Calculated properties

Task: estimate the DFT (PBE) result for GeSnSiN₄ [Pm] (remark: doubtful: it includes the strain energy of another functional's geometry).
Answer: energy of mixing from GeSi2N4 and GeSn2N4 in the Pm structure 36.72 meV/atom